Simulation summary

| Formula | Space group | Case | Functional | Remark | Result |
|---|---|---|---|---|---|
| 4H-SiC | P63mc | P on C's site next to P on C's site | HSE06 | shallow levels aren't counted | only stable charge 2 e |
| ScNi5 | P6/mmm | (10-11) surface, ending in half a plane of Ni over Ni and ScNi2 | r2SCAN | - | tensile surface stress averaged over directions 1.4 N/m |
| Ca2B2O5 | P212121 | (100) surface, terminated by CaO2 (out of Ca2BO4), with B, a half layer of O, BO (out of Ca2BO4), Ca2O3 (out of Ca2BO4), B, a half layer of O, CaBO2 (out of Ca2BO4) and Ca2BO4 beneath | r2SCAN | - | outer atoms move out from slab middle (O) -0.04 Å; outer atoms move out from slab middle (Ca) -0.14 Å |
| UCuRbS3 | Cmcm | (010) surface, Rb-terminated, with 2 S beneath | r2SCAN | - | outer atoms move out from slab middle (Rb) -0.36 Å |
| Ta2V0.5Fe0.5O6 | P42/mnm | disordered solid solution | HSE06 | - | calculated band gap 1.60 eV |
| KSm(SO4)2·H2O | P21/c | (100) surface, terminated by O (out of OH), with O (out of SO), S (out of SO), O, H (out of OH) and O beneath, from the bulk band edges | HSE06 | 4f levels left out | ionization potential 9.81 eV |
| IrMgSr2 | R3m | - | r2SCAN+rVV10 | - | exfoliation energy 29.8 meV/Å²; exfoliation energy 130 meV/atom; layer states at Fermi level 0.68 per eV per atom; layer work function 2.87 eV; layer thickness between outermost nuclei 3.91 Å |
| Cu2PO4F | C2/c | (001) surface, terminated by a half layer of Cu, with OF, 2 O, Cu, O, P, P, O, Cu, 2 O, OF, 2 Cu and OF beneath, from the bulk band edges | HSE06 | - | electron affinity 4.46 eV |
| wadsleyite (Mg2SiO4) | Imma | (010) surface, ending in half a plane of Mg over O | r2SCAN | - | outer atoms move out from slab middle (Mg) 0.25 Å |
| LaSe2 | P21/c | (10-1) surface, La-terminated, with Se beneath, from the bulk band edges | HSE06 | - | electron affinity 3.84 eV |
| Sn3O4 | P42/mbc | - | r2SCAN with HSE06 band edges | only lower bounds | p type limit above valence band -0.08 eV; n type limit below conduction band 0.09 eV |
| SrMnC2O6 | R-3 | (10-14) surface, O-terminated, with O and SrMnC2O2 beneath | r2SCAN+U | - | filled surface states above valence top 0.10 eV; tensile surface stress averaged over directions 1.4 N/m |
| β-Si3N4 | P63/m | interstitial sulfur (S_i) diffusion, -2 charge state | HSE06 | - | migration barrier (along [0 0 1]) 0.09 eV |
| ordered CuAlTe1.5Se0.5 | C2 | selenium vacancy | r2SCAN+rVV10 with HSE06 band edges | - | transition level above valence band (0/-1) 1.29 eV; transition level below conduction band (0/-1) 0.75 eV; transition level above valence band (-1/-2) 1.67 eV; transition level below conduction band (-1/-2) 0.38 eV |
| WO3 | P-421m | S on O's site, site 4e at 0.24 0.74 0.51 | r2SCAN with HSE06 band edges | further charges may be stable; The perfect crystal gains by a distortion that a defect or a carrier set off in another calculation, so it is probably unstable at 0 K, and these numbers are for the undistorted form | zero phonon line (hole capture at charge 0) 1.89 eV; relaxation energy (hole capture at charge 0) 0.94 eV; mean phonon energy (hole capture at charge 0) 58 meV; lower bound on the Huang Rhys factor (hole capture at charge 0) 16.1; classical barrier to nonradiative capture (hole capture at charge 0) 0.24 eV; emission peak if radiative (hole capture at charge 0) 0.95 eV |
| HgAsCl3 | P21/c | - | r2SCAN+rVV10 | - | energy above hull 130 meV/atom; cohesive energy 2.20 eV/atom; density 4.45 g/cm³; formation energy with spin-orbit coupling -0.634 eV/atom |
| wurtzite AlN | - | pair made of zinc replacing aluminum and calcium replacing aluminum | r2SCAN | - | binding energy (positive if they attract) (Ca_Al(+1) + Zn_Al(0) → Ca_Al–Zn_Al(+1)) 0.30 eV; binding energy (positive if they attract) (Ca_Al(0) + Zn_Al(0) → Ca_Al–Zn_Al(0)) 0.36 eV; binding energy (positive if they attract) (Ca_Al(0) + Zn_Al(-1) → Ca_Al–Zn_Al(-1)) 0.43 eV; binding energy (positive if they attract) (Ca_Al(-1) + Zn_Al(-1) → Ca_Al–Zn_Al(-2)) -0.54 eV |
| C14H14CuN4O8 | P-1 | (01-1) surface, H-terminated, with H (out of CH), C (out of CH), O, H (out of CH), CN, C (out of CH) and CH beneath | r2SCAN+rVV10 | - | outer atoms move out from slab middle (H) -0.27 Å |
| wurtzite GaN | - | interstitial aluminum (Al_i) diffusion, +3 charge state | r2SCAN | this method missed its lab check | migration barrier (within the (0 0 1) plane) 1.22 eV |
| 2H-AuAlO2 | P63/mmc | (10-10) surface, ending in AuO2 over 2 Al | r2SCAN | - | filled surface states above valence top 0.39 eV; tensile surface stress averaged over directions 2.7 N/m |
| GaPtTa | F-43m | platinum vacancy, at the defect's most favorable μ limit | r2SCAN with HSE06 band edges | further charges may be stable | formation energy with Fermi level in mid gap 3.40 eV |
| Lu2Ti4O11 | C2/c | self-trapped electron | r2SCAN | - | trapping energy 0.57 eV; level below conduction band 1.44 eV; distortion energy 0.87 eV |
| β-BeO | - | cobalt replacing beryllium | r2SCAN with HSE06 band edges | - | unpaired electrons (charge +2) 5; unpaired electrons (charge +1) 4; unpaired electrons (charge 0) 3; unpaired electrons (charge -1) 2; unpaired electrons (charge -2) 1; unpaired electrons (charge -3) 0.00 |
| TaInSrO5 | C2/c | (10-2) surface, O-terminated, with O and SrInTaO beneath, from the bulk band edges | HSE06 | - | ionization potential 6.58 eV |
| PtP2O6 | Pmna | N on O's site, site 4g at 0.25 0.35 0.25, in the growth that favours it most | r2SCAN with HSE06 band edges | further charges may be stable | formation energy with Fermi level in mid gap 2.23 eV |
| ZnInGaO4 | R3m | Se on O's site, site 3a at 0 0 0.36 | r2SCAN with HSE06 band edges | further charges may be stable | unpaired electrons (charge +4) 0.00; unpaired electrons (charge +2) 0.00; unpaired electrons (charge +1) 1; unpaired electrons (charge 0) 0.00 |
| MnMg2SrN4 | Pmn21 | (010) surface, Mg2N2-terminated, with N beneath | r2SCAN | - | tensile surface stress averaged over directions 1.4 N/m |
| ordered Sc0.125Al0.875N | Cm | neutral nitrogen vacancy, Wyckoff position 4b (0.03, 0.26, 0.18), in the N-rich limit | r2SCAN | - | defect formation energy 5.15 eV |
| ZnCN2 | I-42d | aluminum replacing zinc | r2SCAN with HSE06 band edges | further charges may be stable | zero phonon line (hole capture at charge 0) 3.54 eV; relaxation energy (hole capture at charge 0) 1.98 eV; mean phonon energy (hole capture at charge 0) 91 meV; lower bound on the Huang Rhys factor (hole capture at charge 0) 21.7; classical barrier to nonradiative capture (hole capture at charge 0) 0.31 eV; emission peak if radiative (hole capture at charge 0) 1.56 eV |
| InSc3S6 | R3 | nitrogen replacing sulfur, 9b site (0.0, 0.69, 0.6) | HSE06 | further charges may be stable | transition level above valence band (+3/+1) 0.46 eV; transition level below conduction band (+3/+1) 1.95 eV; transition level above valence band (+1/-1) 0.61 eV; transition level below conduction band (+1/-1) 1.80 eV |
| NiKCl3 | P63cm | (11-20) surface, KCl-terminated, with 2 Cl beneath, from the bulk band edges | HSE06 | - | electron affinity 2.56 eV |
| BaSi4O9 | P-6c2 | C on O's site, site 6k at 0.4 0.26 0.25 | HSE06 | further charges may be stable | transition level above valence band (+4/+2) 1.73 eV; transition level below conduction band (+4/+2) 4.46 eV; transition level above valence band (+2/0) 2.02 eV; transition level below conduction band (+2/0) 4.17 eV; transition level above valence band (0/-1) 2.93 eV; transition level below conduction band (0/-1) 3.26 eV |